Calculated properties

| crystal | space group | functional | min. optical phonon freq. at Γ (imag. as negative) [cm-1] |
|---|---|---|---|
| ZrTi2Se6 | R-3, No. 148 | optB88-vdW | 67.45 |
| Cu2Ag5 | C2/m, No. 12 | DFT (r2SCAN) | 69.23 |